Calculated properties

mercury zinc platinum telluride HgZn38PtTe40 [Pm, no. 6] by r2SCAN+rVV10 -> ρ 5.87 g/cm3, E_coh 2.63 eV per atom, density of states at the Fermi level 0.089 per eV per atom
barium titanium oxide Ba3TiO5 [P4/nmm, no. 129] by DFT (r2SCAN) -> ρ 5.61 g/cm3, E_coh 5.80 eV per atom
beryllium metaphosphate [C2/m, no. 12] by r2SCAN+rVV10 -> ρ 2.01 g/cm3, energy relative to competing phases 39 meV/atom, E_coh 5.62 eV per atom
Nd8BiO4(AsO4)7 [P1] by hybrid DFT (HSE06) -> ρ 6.10 g/cm3, energy relative to competing phases 47 meV/atom
CaC2-type lanthanum dicarbide by r2SCAN+rVV10 -> ρ 5.32 g/cm3, energy relative to competing phases -17 meV/atom, E_coh 6.88 eV per atom, density of states at the Fermi level 0.33 per eV per atom [experimental value: density = 5.29 g/cm³ (tetragonal, 298 K)]
Pt8Ag14F [P2/m] by DFT (r2SCAN) -> ρ 13.79 g/cm3, energy relative to competing phases 36 meV/atom, E_coh 3.89 eV per atom, density of states at the Fermi level 0.34 per eV per atom
Ca6MgCu5PbP5 [Amm2], no spin by r2SCANh -> ρ 4.35 g/cm3
calcia by DFT (r2SCAN) -> ρ 3.38 g/cm3, energy relative to competing phases -965 meV/atom, E_coh 5.68 eV per atom [experimental value: density = 3.4 g/cm³ (298 K), cohesive energy = 1062.1 kJ/mol (atomization enthalpy from thermochemical formation enthalpies)]
cobalt gold germanide Co18Au20Ge3 [P-3, no. 147] by DFT (r2SCAN) -> ρ 14.52 g/cm3, energy relative to competing phases 68 meV/atom, E_coh 3.98 eV per atom, density of states at the Fermi level 0.52 per eV per atom
strontium lanthanum copper oxide Sr3LaCu2O8 [Amm2, no. 38] by DFT (r2SCAN) -> ρ 5.99 g/cm3, energy relative to competing phases 11 meV/atom, E_coh 5.11 eV per atom, density of states at the Fermi level 0.17 per eV per atom
Cs8Rb2AgCu4Nb4AsTe20 [C2, no. 5] by r2SCAN+rVV10 -> ρ 4.97 g/cm3, energy relative to competing phases 37 meV/atom, E_coh 3.44 eV per atom
Ce3HfO8 [C2/c] by DFT (r2SCAN) -> ρ 7.69 g/cm3, energy relative to competing phases 43 meV/atom, E_coh 7.11 eV per atom
NbMo3C3 [Pm-3m] by DFT (r2SCAN) -> ρ 8.53 g/cm3, E_coh 6.75 eV per atom, density of states at the Fermi level 0.43 per eV per atom
cadmium zinc chloride Cd2Zn5Cl12 [P1, no. 1] by r2SCAN+rVV10 -> ρ 3.47 g/cm3, energy relative to competing phases 34 meV/atom, E_coh 2.73 eV per atom
molybdenum gallium carbide Mo3Ga2C [P4132, no. 213] by DFT (r2SCAN) -> ρ 9.11 g/cm3, energy relative to competing phases 107 meV/atom, E_coh 5.10 eV per atom, density of states at the Fermi level 0.62 per eV per atom
Zr2In2Si3Te [Pmmn] by r2SCAN+rVV10 -> ρ 6.18 g/cm3, energy relative to competing phases 26 meV/atom, E_coh 4.87 eV per atom, density of states at the Fermi level 0.27 per eV per atom